Formula  Case  Method  Remark  Result
R-3m AgInO2 (01-12)/Fd-3m Si (110) junction  -  r2SCAN+rVV10  -  W_sep 2.16 J/m²; shortest nearest-neighbor distance across the interface 1.64 Å; interface dipole Δ -0.39 eV
Pbam Bi2Al4O9 (100) on I4/mmm Bi2O2Se (103)  -  r2SCAN+rVV10 with HSE06 band edges  -  valence band step from Bi2O2Se to Bi2Al4O9 -0.99 eV
crystalline MoTc/a-HfO2, interfacial oxygen 7 nm⁻²  -  DFT-r2SCAN  a learned potential made the glass  Φm,vac (separated metal slab) 5.520 eV; unrelaxed interfacial separation energy per unit area 2.623 J/m²
Sb (0001) deposited on AlN (11−20)  -  r2SCAN+rVV10  -  film–substrate separation 2.41 Å
NiSi(010)/Si(001) interface with C substituted for Si  areal density 1.69 × 10¹⁴ cm⁻²  DFT-HSE06  another sort of site lies lower; an idealized interface; the same calculation in r2SCAN failed its lab check  substitutional impurity energy in the bulk of the silicon, referenced to the principal interfacial site 0.82 eV; ΔE (substituting for Si in Si atomic layer 3, relative to the main interface site) 0.64 eV; E(interstitial at interface) − E(main interface site) -0.37 eV; total energy with the impurity replacing Si in the first atomic layer of NiSi minus that with it at the main interface site 0.00 eV; energy difference ΔE (Si site in the bulk-like region of NiSi minus main interfacial site) 2.89 eV
I-42d CdGeAs2 (100) on P-4m2 InGaAs2 (001) [zincblende (100)], coincidence cell 3  -  r2SCAN+rVV10 with HSE06 band edges  not checked against measurements  valence band step from InGaAs2 to CdGeAs2 0.02 eV; conduction band step from InGaAs2 to CdGeAs2 -0.08 eV
P4/mmm MnGa (001)/R-3m Bi (01-15) junction  -  r2SCAN+rVV10  -  W_sep 1.59 J/m²; shortest nearest-neighbor distance across the interface 2.76 Å
F-43m BeS (110) on Aea2 Si2CN4 (100)  -  r2SCAN+rVV10 with HSE06 band edges  -  valence band step from Si2CN4 to BeS 0.45 eV; conduction band step from Si2CN4 to BeS -1.24 eV
P63mc AlN(10-10) on Fm-3m TiN(100)  -  r2SCAN+rVV10  this method missed its lab check  out-of-plane ε∞ of the film 4.20
crystalline Hf3WC4/a-HfO2, interfacial oxygen 2 nm⁻²  -  DFT-r2SCAN  a learned potential made the glass; this method failed its lab check  effective work function 4.741 eV
Ca0.5Sr0.5TiO3/CaTiO3 heterojunction on SrTiO3(001)  -  a dielectric-dependent hybrid + SOC  -  valence band step from CaTiO3 to Ca0.5Sr0.5TiO3 0.164 eV; calculated energy gap of Ca0.5Sr0.5TiO3 3.636 eV; calculated energy gap of CaTiO3 3.834 eV
Fd-3m Bi2Sn2O7(110) on P42/mnm MgH2(100)  -  r2SCAN+rVV10  -  W_sep 1.51 J/m²; shortest nearest-neighbor distance across the interface 1.75 Å
Rh (111) deposited on ZnO (11−20)  -  r2SCAN+rVV10  this method failed a lab check: a work of adhesion's change between two substrates  W_sep 1.73 J/m²; effective work of adhesion min(W_sep, 2γ_metal) 1.73 J/m²; contact angle 111 deg
P63/mmc V2AlC(0001) on I41/amd TiO2(101)  -  r2SCAN+rVV10  -  shortest nearest-neighbor distance across the interface 1.84 Å; interface dipole Δ -0.21 eV
P63/mmc Ti3Al(0001) on P-4m2 InGaP2(100) [zincblende (110)]  -  r2SCAN+rVV10  this method failed a lab check: work of separation  W_sep 2.63 J/m²
amorphous Zr0.8P0.2O1.28N0.55 on GaN  -  r2SCAN with hybrid band edges  a learned potential made the glass  valence band step from Zr0.8P0.2O1.28N0.55 to GaN 0.179 eV
interfacial Na interstitial in the graded model of SiO2 on Si(001)  areal density 1.69 × 10¹⁴ cm⁻²  DFT-HSE06  includes band bending; a lone dopant may differ; an idealized interface; this method failed its lab check  dopant-induced potential step at the SiO2/Si interface (positive when SiO2 bands rise relative to Si) -2.01 eV
P63mc InN (11-20) on P4mm BaTiO3 (110)  -  DFT-HSE06  this method missed its lab check  valence band step from BaTiO3 to InN 1.62 eV; conduction band step from BaTiO3 to InN -0.97 eV
Ru (0001) deposited on diamond-structured C (111)  -  r2SCAN+rVV10  -  film–substrate separation 1.97 Å
Pnma Sn2S3 (101)/Fd-3m Si (110) junction  -  r2SCAN+rVV10  -  W_sep 0.59 J/m²; shortest nearest-neighbor distance across the interface 2.35 Å; interface dipole Δ -0.96 eV
crystalline Hf3WN4/a-HfO2, interfacial oxygen 4.5 nm⁻²  -  DFT-r2SCAN  a learned potential made the glass  Φm,vac (separated metal slab) 5.493 eV
Fm-3m ThP(100) on P42/nmc ZrO2(001)  -  r2SCAN+rVV10  -  shortest nearest-neighbor distance across the interface 2.32 Å; interface dipole Δ -1.05 eV
Cu (001) deposited on Sc2Si2O7 (110)  -  r2SCAN+rVV10 with HSE06 band edges  -  n-type barrier height 1.82 eV
Sb substituting for N at the AlN/GaN(0001) heterointerface  areal density 2.85 × 10¹⁴ cm⁻²  DFT-HSE06  -  segregation energy from bulk GaN 0.00 eV; segregation energy from bulk AlN -1.85 eV; energy of partitioning from GaN into AlN 1.85 eV
P63/mmc Pt2Si3 (0001)/I-42d ZnSnP2 (110) junction  -  r2SCAN+rVV10  this method failed a lab check: work of separation  W_sep 1.46 J/m²
Sc5Pb3 on top of GaN (0001)  -  DFT-r2SCAN  -  interfacial energy 0.87 J/m²
Pb(001) on NiSi2(110) (fluorite structure)  -  r2SCAN+rVV10  -  W_sep 1.09 J/m²; effective work of adhesion min(W_sep, 2γ_metal) 0.93 J/m²; contact angle 0 deg; film–substrate separation 2.49 Å
F interstitial at the NiSi0.5Ge0.5(10-1)/Si0.5Ge0.5(111) interface  areal density 0.94 × 10¹⁴ cm⁻²  DFT-r2SCAN  another sort of site lies lower; the Fermi level reaches a band edge; an idealized interface; this method failed its lab check  dopant-induced shift of the electron Schottky barrier 0.13 eV
Fm-3m SrSe(100) on P21/m HfSe3(001)  -  r2SCAN+rVV10  -  W_sep 0.32 J/m²; shortest nearest-neighbor distance across the interface 3.38 Å; interface dipole Δ -0.45 eV
film of Fm-3m Al (100) on Amm2 BaTiO3 (100)  -  r2SCAN+rVV10 with HSE06 band edges  this method failed a lab check: a barrier's change between two metals on one substrate  n-type barrier height 0.33 eV; p-type barrier height 3.18 eV
1L PdSe2/Ag (100)  -  r2SCAN+rVV10 with HSE06 band edges  this method failed a lab check: a barrier's change between two contacts, against spectra  n-type barrier height 0.647 eV; p-type barrier height 1.598 eV
R-3 BiI3 (0001)/Fm-3m BaF2 (111) junction  -  r2SCAN+rVV10  -  W_sep 0.27 J/m²; shortest nearest-neighbor distance across the interface 3.54 Å; interface dipole Δ -0.13 eV